First-principles data

Calculations on cobalt triphosphide (#204) (-0.75% (111) biaxial strain) with DFT-LDA (remark: doubtful) yield a DOS within ~0.4 eV of EF of 0.055 states/eV per atom.
Calculations on HfNbO4 (#109) with PW91 yield a DOS within ~0.4 eV of EF of 0.517 states/eV per atom.
Calculations on Au2CuSn3 (#194) (-2.25% biaxial strain in (0001), no Poisson relaxation) with r2SCAN meta-GGA yield a DOS within ~0.4 eV of EF of 0.315 states/eV per atom, a strain energy per atom of 15.37 meV per atom and an average in-plane stress (σxx + σyy)/2 (tensile > 0) of -5.137 GPa.
Calculations on Ni4GeSi (#31) (+1% strain applied along the [010] axis) with GGA-PBEsol yield a DOS within ~0.4 eV of EF of 0.430 states/eV per atom, a strain energy per atom of 0.465 meV per atom and a longitudinal stress in uniaxial tension (+) or compression (−) of 1.090 GPa.
Calculations on Hf3NbO8 (#10) with revPBE (remark: doubtful) yield a DOS within ~0.4 eV of EF of 0.255 states/eV per atom.
With PBE+D3(BJ), we obtain for YAl2BN4 (#38) a DOS within ~0.4 eV of EF of 0.113 states/eV per atom.
With r2SCAN meta-GGA, we obtain for CsNiAs2Te7 (C2) a DOS within ~0.4 eV of EF of 0.445 states/eV per atom.
Calculations on CaAgO2 (#67) with GGA-PBE yield a DOS within ~0.4 eV of EF of 0.214 states/eV per atom.
Calculations on Nb2Mo2Ge3Si5 (#38) with GGA-PBEsol yield a DOS within ~0.4 eV of EF of 0.301 states/eV per atom.
With GGA-PBE, we obtain for GaAl2As3 (#63) a DOS within ~0.4 eV of EF of 0.357 states/eV per atom.
With GGA-PBEsol, we obtain for ZrAlMo4N6 (#164) a DOS within ~0.4 eV of EF of 0.365 states/eV per atom.
Calculations on NbMo5N6 (#12) (uniaxial ε_[001] = +3%, ε⊥ = 0) with r2SCAN meta-GGA yield a DOS within ~0.4 eV of EF of 0.441 states/eV per atom, a strain energy per atom of 18.76 meV per atom and a longitudinal stress in uniaxial tension (+) or compression (−) of 19.13 GPa.